Calculated properties

crystal & symmetry & functional & remark & mixing enthalpy with respect to P4mm NbVGe2Sb2 and P4mm NbTaGe2Sb2 [meV/atom] \\
\hline
Nb2TaVGe4Sb4 & I4mm, no. 107 & DFT-HSE06 & doubtful: it includes the strain energy of another functional's geometry & 6.518 \\